DFT results

[optB86b-vdW] tetragonal scheelite BiVO4(001) surface (space group No. 88), 8.7 Å thin film: E_vac − E_VBM = 7.34 eV
[GGA-PBE] InGaNAs, (11-20)-oriented slab, ca. 7 Å thick, in the ordered crystal's own setting, outermost As sites occupied by P: E_vac − E_VBM = 4.68 eV
[GGA-PBEsol] orthorhombic Ru2CoNi3Al6(010) surface (space group No. 65), 18.7 Å thin film (remark: doubtful: it includes the strain energy of another functional's geometry): specific surface energy = 2.22 J/m^2
[GGA-PBE] trigonal Sn3Ge2Si (space group No. 156), neutral vacancy on the germanium sublattice (next to 1 Ge and 3 Si), periodic cell with 24 atoms: electronic density of states near the Fermi level (within about 0.4 eV) = 0.292 states/eV per atom
[DFT-LDA] rock salt InSe(110) surface, 6.3 Å thin film (remark: doubtful: it includes the strain energy of another functional's geometry): specific surface energy = 0.49 J/m^2
[GGA-PBE] Al4AsPSb2 (space group Pm): E_form = -0.32 eV/atom
[GGA-PBEsol] orthorhombic NaCoF4 (space group No. 65) (remark: doubtful): Debye temperature derived from elastic moduli = 358.6 K
[GGA-PBEsol] InSb, (110)-oriented slab, thickness ≈ 9 Å, P substituted for the outermost Sb: electron affinity = 4.46 eV
[AM05] tetragonal Y4Sc2In2SN7 (space group No. 107), middle pair: calculated gap between the highest occupied and lowest unoccupied levels = 0.000 eV
[GGA-PBEsol] hexagonal YRu3AlSi (space group No. 187), scandium substitutional on yttrium, 1-in-6 replacement: electronic density of states near the Fermi level (within about 0.4 eV) = 0.925 states/eV per atom
[GGA-PBE] monoclinic MgSiO3(001) surface (space group No. 12), 11.1 Å thin film: mean nearest-neighbor separation = 1.703 Å, distance between the top and bottom atomic planes of the slab = 10.01 Å, separation of the closest pair of atoms = 1.594 Å
[GGA-PBE] tetragonal LiTiO2 (space group No. 123), hydrogen substitutional on oxygen (next to 4 Li and 2 Ti), 1-in-16 replacement: electronic density of states near the Fermi level (within about 0.4 eV) = 0.344 states/eV per atom
[GGA-PBEsol] monoclinic ordered W0.6Mo0.4Si2(001) surface (space group No. 12), 14.8 Å thin film: mean nearest-neighbor separation = 2.559 Å, distance between the top and bottom atomic planes of the slab = 13.57 Å, separation of the closest pair of atoms = 2.512 Å
[HSE03] HfTiO4 (space group C2/m): calculated band gap = 4.08 eV [measured: HfTiO4 (orthorhombic, Pbcn): optical gap = 3.42 eV (film, annealed, indirect allowed transition, XPS Hf:Ti 0.38:0.62, optical absorption)]
[GGA-PBE] trigonal Ga2AlP2As (space group No. 156) (remark: doubtful): mean electronic dielectric constant ε∞ = 10.70
[GGA-PBEsol] tetragonal BaTiO3 (space group P4mm), neutral O vacancy (next to 1 Ti), 30-atom cell: largest displacement magnitude among host-lattice atoms = 0.322 Å